We ran MACE-MPA-0 (machine-learned potential) on tetragonal AgHg₂GaTe₄ (space group I4̄) and found that its formation energy is -0.25 eV/atom.

When Ag3Hg2In3Se8 (space group P-4) is calculated with DFT-r2SCAN, the formation energy is -0.46 eV/atom.

When CrMoP8 (space group C2) is calculated with DFT-PBEsol, the formation energy is -0.39 eV/atom.

We ran optPBE-vdW on hexagonal YRu₃AlSn (space group P6₃/mmc) and found that its formation energy is -0.21 eV/atom.

We ran DFT (LDA) on hexagonal RhCuAl₆ (space group P6̄m2) (remark: doubtful: it includes the strain energy of another functional's geometry) and found that its formation energy is -0.29 eV/atom.

When monoclinic Bi₂InS₄I (space group C2/m) is calculated with DFT-PBEsol, the formation energy is -0.52 eV/atom.

We ran DFT-r2SCAN on monoclinic Li₂Sn₃GeTe₆ (space group C2/m) and found that its formation energy is -0.42 eV/atom.

When cubic V₂Ir (space group Fd3̄m) is calculated with DFT-PBEsol, the formation energy is -0.32 eV/atom.

We ran PET-OMat-S (machine-learned potential) on V3MnIr4 (space group Cmmm) and found that its formation energy is -0.46 eV/atom.

When monoclinic HfSnPt₂S₈ (space group C2/c) is calculated with DFT-PBEsol, the formation energy is -0.68 eV/atom.

We ran DFT-HSE06 on trigonal NaLiNb₂S₄ (space group P3̄m1) and found that its formation energy is -1.44 eV/atom.

We ran PET-OMat-S (machine-learned potential) on tetragonal Mn₂Ag₃Al (space group P4mm) and found that its formation energy is 0.08 eV/atom.